Calculated properties

Within HISS, a Si dangling bond (backed by two Si and one Ge, a centre of the Pb family) with added F near the interface of SiO2 on Si0.75Ge0.25(001) with the in-plane lattice parameter of the Si0.75Ge0.25 fixed to that of Si (located in Si0.75Ge0.25, interface 1 at a distance of 0.9 Å) (remark: one site in one model; shallow levels aren't counted; a lower structure may be missing) is found to have a q (E_VBM ≤ EF ≤ E_CBM, Si0.75Ge0.25) of 0.00 e.